According to PBE, TiHfGe<sub>2</sub>Si<sub>2</sub> (C2, No. 5) has a near-Fermi-level density of states (DOS, window half-width ≈ 0.2 eV) of 0.352 states/eV per atom.